Simulation summary

OH-terminated amorphous SiO2 (4.1 OH nm⁻²), reaction O-[C3H9Si]* + Ta(NMe2)5 → O-Ta(NMe2)4* + [C3H9Si]NMe2 (Ta(NMe2)5 = pentakis(dimethylamido)tantalum) at a full inhibitor layer of (dimethylamino)trimethylsilane (bound by SiMe3(NMe2) + H* → SiC3H9* + C2H7N; 2.8 per nm²), lateral cell area 1.45 nm², under 10 Pa of gas by transition-state theory on rev-vdW-DF2//r²SCAN+rVV10 (remark: not checked against measurements; from a constrained structure, not a true saddle; one patch of a glass that a learned potential made; the final products' energy is unknown; the slab has a lower form; with estimated vibrations) -> log10(net TOF / s⁻¹) at 150 °C, without competing reactions -40.4, log10(net TOF / s⁻¹) at 250 °C, without competing reactions -33.3, log10(net TOF / s⁻¹) at 350 °C, without competing reactions -28.4